{"compound": "Si3C", "space_group": "R3m", "system": "at 5 GPa", "method": "DFT (PBEsol)", "lattice constant a [Å]": 3.241, "lattice constant c [Å]": 18.00, "density [g/cm³]": 2.930, "mean distance to the nearest neighbour [Å]": 1.994, "shortest distance from Si to its first shell of neighbours [Å]": 1.891, "longest distance from Si to its first shell of neighbours [Å]": 2.319}
{"compound": "Ti2Ag", "space_group": "I4/mmm", "system": "+2% biaxial strain parallel to (001)", "method": "DFT (PBEsol)", "lattice constant a [Å]": 2.957, "lattice constant c [Å]": 11.52, "density [g/cm³]": 6.713, "mean distance to the nearest neighbour [Å]": 2.806, "shortest distance from Ag to its first shell of neighbours [Å]": 2.872, "longest distance from Ag to its first shell of neighbours [Å]": 2.957, "observed": "unstrained Ti2Ag (MoSi2 type (C11b), I4/mmm): a = 2.95 Å"}
{"compound": "Ba3HfSn2O9", "space_group": "P4/mmm", "method": "r2SCAN meta-GGA", "lattice constant a [Å]": 4.151, "lattice constant c [Å]": 12.40, "density [g/cm³]": 7.555, "mean distance to the nearest neighbour [Å]": 2.240, "shortest distance from Ba to its first shell of neighbours [Å]": 2.916, "longest distance from Ba to its first shell of neighbours [Å]": 2.942}
{"compound": "MoCoCu2", "space_group": "Amm2", "system": "uniaxially strained by +3% along [100]", "method": "DFT (PBE)", "lattice constant a [Å]": 4.423, "lattice constant b [Å]": 5.117, "lattice constant c [Å]": 9.064, "density [g/cm³]": 9.131, "mean distance to the nearest neighbour [Å]": 2.528, "shortest distance from Co to its first shell of neighbours [Å]": 2.559}
{"compound": "CdZnS2", "space_group": "P3m1", "method": "DFT (PBEsol)", "lattice constant a [Å]": 3.932, "lattice constant c [Å]": 13.04, "density [g/cm³]": 4.603, "mean distance to the nearest neighbour [Å]": 2.386, "shortest distance from Cd to its first shell of neighbours [Å]": 2.477, "longest distance from Cd to its first shell of neighbours [Å]": 2.507}
{"compound": "CuSn3O4", "space_group": "P4mm", "system": "+3% biaxial strain parallel to (001)", "method": "r²SCAN+rVV10", "lattice constant a [Å]": 3.917, "lattice constant c [Å]": 8.720, "density [g/cm³]": 6.004, "mean distance to the nearest neighbour [Å]": 2.148, "shortest distance from Cu to its first shell of neighbours [Å]": 1.979, "longest distance from Cu to its first shell of neighbours [Å]": 1.979}
{"compound": "MoSiC2", "space_group": "P3m1", "system": "uniaxially strained by -1.5% along [0001]", "method": "r2SCAN meta-GGA", "lattice constant a [Å]": 3.123, "lattice constant c [Å]": 5.460, "density [g/cm³]": 5.332, "mean distance to the nearest neighbour [Å]": 1.924, "shortest distance from Mo to its first shell of neighbours [Å]": 2.016, "longest distance from Mo to its first shell of neighbours [Å]": 2.098}
{"compound": "Ta2WMo2", "space_group": "I4mm", "system": "+0.75% biaxial strain in the (001) plane", "method": "DFT (PBEsol)", "lattice constant a [Å]": 3.203, "lattice constant c [Å]": 15.89, "density [g/cm³]": 15.03, "mean distance to the nearest neighbour [Å]": 2.740, "shortest distance from W to its first shell of neighbours [Å]": 2.714, "longest distance from W to its first shell of neighbours [Å]": 3.229}